Computed values

Q: What does r²SCAN give for As substituting for Si at the coincidence interface of Pnma NiSi(010) with Ta-terminated WC-type TaN(0001) (one solute atom per 1.42 nm², matched at 5:19 surface cells, rotated by 7.4°, TaN strained by 3.5% and -3%) (remark: not checked against measurements; an idealized interface, with no sites tried inside the TaN; the host has moments that may be an artifact; the conductor would break within itself first)?
A: The energy of segregation to the TaN free surface created by fracture, from a substitutional site in bulk NiSi (negative if exothermic) is -2.83 eV.